Simulation summary

r2SCAN+U predicts that nickel orthosilicate spinel has a net spin moment of 0.00 μB per atom.

DFT (r2SCAN) gives AlNb₄C₂ (space group Cmcm, #63) a net spin moment of 0.00 μB per atom.

DFT (r2SCAN) predicts that Pd5AgSe (space group P4/mmm) has a net spin moment of 0.00 μB per atom.

r2SCAN+rVV10 predicts that Ir₈Cu₄Te₁₅ (space group P3m1, #156) has a net spin moment of 0.00 μB per atom.

r2SCAN+rVV10 gives BYF (space group C2/m, #12) a net spin moment of 0.00 μB per atom.

DFT (r2SCAN) predicts that ReBiO₄ (space group C2/c, #15) has a net spin moment of 0.00 μB per atom.

DFT (r2SCAN) predicts that Al₂CoZr (space group Cmcm, #63) has a net spin moment of 0.00 μB per atom.

r2SCAN+rVV10 predicts that Sn₁₂BaTe₁₃ (space group R3̄, #148) has a net spin moment of 0.00 μB per atom.

DFT (r2SCAN) gives GaZn₄Ir₈Si₃ (space group P1, #1) a net spin moment of 0.00 μB per atom.

r2SCAN+rVV10 gives Bi₃Sr₈SbTe₂ (space group C2, #5) a net spin moment of 0.00 μB per atom.

r2SCAN+rVV10 predicts that TiCr₂O₈ (space group C2/m, #12) has a net spin moment of 0.00 μB per atom.

hybrid DFT (HSE06) gives stannite CZTSe a net spin moment of 0.00 μB per atom.

DFT (r2SCAN) gives Ag₂₀Co₂₇Ge₂₅Si (space group P6̄2m, #189) (remark: the magnetic order is undecided) a net spin moment of 0.00 μB per atom.

r2SCAN+rVV10 predicts that CsThIr4Si4 (space group P4/mmm) has a net spin moment of 0.00 μB per atom.

DFT (r2SCAN) predicts that EuP5O14 (space group P21/c) (remark: the magnetic order is undecided) has a net spin moment of 0.30 μB per atom.

r2SCAN+rVV10 predicts that Ca₂SrGeI₂ (space group F222, #22) has a net spin moment of 0.00 μB per atom.